DFT results

| compound | method | remark | result |
|---|---|---|---|
| single Ru adatom at a B-type step on Ru(0001) | transition-state theory on PBEsol | the same calculation in r2SCAN+rVV10 missed its lab check on barriers; functionals disagree on its spin | k_hop,down per path (T = 25 °C) 23 s⁻¹; k_hop,down per path (T = 100 °C) 3900 s⁻¹; k_hop,down per path (T = 250 °C) 1.3e+06 s⁻¹; k_hop,down per path (T = 400 °C) 3.4e+07 s⁻¹ |
| single Rh adatom at a close-packed step on Rh(100) | transition-state theory on PBEsol | the same calculation in r2SCAN+rVV10 missed its lab check on barriers | k_hop,down per path (T = 25 °C) 7.1e-13 s⁻¹; k_hop,down per path (T = 100 °C) 6.3e-08 s⁻¹; k_hop,down per path (T = 250 °C) 0.028 s⁻¹; k_hop,down per path (T = 400 °C) 37 s⁻¹ |
| a single Ir adatom at a B step (with a triangular microfacet), with Ta in every second site of its edge, of Ir(111) | transition-state theory on r²SCAN+rVV10 | this method missed its lab check on barriers; the added element's arrangement is assumed | k_hop,down per path (T = 25 °C) 58000 s⁻¹; k_hop,down per path (T = 100 °C) 1.9e+06 s⁻¹; k_hop,down per path (T = 250 °C) 1e+08 s⁻¹; k_hop,down per path (T = 400 °C) 9e+08 s⁻¹ |
| single Cu adatom at an A-type step on Cu(111) with 50% Si in the edge row, at every other site | transition-state theory on PBEsol with r²SCAN+rVV10's prefactor | the same calculation in r2SCAN+rVV10 missed its lab check on barriers; the added element's arrangement is assumed | k_hop,down per path (T = 25 °C) 2.4e+07 s⁻¹; k_hop,down per path (T = 100 °C) 2.4e+08 s⁻¹; k_hop,down per path (T = 250 °C) 3.2e+09 s⁻¹; k_hop,down per path (T = 400 °C) 1.4e+10 s⁻¹ |
| single Al adatom at a B-type step on Al(111) | transition-state theory on PBEsol with r²SCAN+rVV10's prefactor | the same calculation in r2SCAN+rVV10 missed its lab check on barriers; only a scale, as the barrier is under 3 kT | k_hop,down per path (T = 400 °C) 1.2e+11 s⁻¹ |
| homoepitaxial Mo adatom at a close-packed step of Mo(110), Cu solute atoms sitting in every other site of the step edge | transition-state theory on RPBE with r²SCAN+rVV10's prefactor | the same calculation in r2SCAN+rVV10 missed its lab check on barriers; the adatom is metastable, as it's lower once it enters or rearranges the surface; the added element's arrangement is assumed | k_hop,down per path (T = 25 °C) 9.2e-18 s⁻¹; k_hop,down per path (T = 100 °C) 8.3e-12 s⁻¹; k_hop,down per path (T = 250 °C) 5.1e-05 s⁻¹; k_hop,down per path (T = 400 °C) 0.30 s⁻¹ |
| a single Pt adatom at a B step (with a triangular microfacet) of Pt(111) | transition-state theory on PBEsol | the same calculation in r2SCAN+rVV10 missed its lab check on barriers | k_hop,down per path (T = 25 °C) 1.8 s⁻¹; k_hop,down per path (T = 100 °C) 470 s⁻¹; k_hop,down per path (T = 250 °C) 270000 s⁻¹; k_hop,down per path (T = 400 °C) 9.1e+06 s⁻¹ |
| Ir adatom at a close-packed Ta(110) step | transition-state theory on PBEsol | the same calculation in r2SCAN+rVV10 missed its lab check on barriers | k_hop,down per path (T = 25 °C) 4.4e-19 s⁻¹; k_hop,down per path (T = 100 °C) 5.9e-13 s⁻¹; k_hop,down per path (T = 250 °C) 5.6e-06 s⁻¹; k_hop,down per path (T = 400 °C) 0.042 s⁻¹ |
| single silver adatom at the B-type step edge, with its triangular microfacet, on cobalt (0001) | transition-state theory on RPBE | the same calculation in r2SCAN+rVV10 missed its lab check on barriers | k_hop,down per path (T = 25 °C) 240000 s⁻¹; k_hop,down per path (T = 100 °C) 5.1e+06 s⁻¹; k_hop,down per path (T = 250 °C) 1.6e+08 s⁻¹; k_hop,down per path (T = 400 °C) 1.1e+09 s⁻¹ |
| Ru adatom at a close-packed W(110) step | transition-state theory on RPBE with r²SCAN+rVV10's prefactor | the same calculation in r2SCAN+rVV10 missed its lab check on barriers | k_hop,down per path (T = 25 °C) 4.6e-12 s⁻¹; k_hop,down per path (T = 100 °C) 2.7e-07 s⁻¹; k_hop,down per path (T = 250 °C) 0.071 s⁻¹; k_hop,down per path (T = 400 °C) 73 s⁻¹ |